DFT results

Within r2SCAN+rVV10, perovskite CaTiO3 with 1 K for Ca and 1 Nb for Ti in 8 formula units (one quasi-random cell, stress-free, space group P1) (remark: not checked against measurements) is found to have a K effective coordination number of 9.7, a largest K displacement magnitude u_max from ideal positions of 0.05 Å, an average Ti bond length of 1.950 Å, a shortest bond distance involving titanium of 1.848 Å, a Ti effective coordination number of 5.8 and a largest Ti displacement magnitude u_max from ideal positions of 0.11 Å.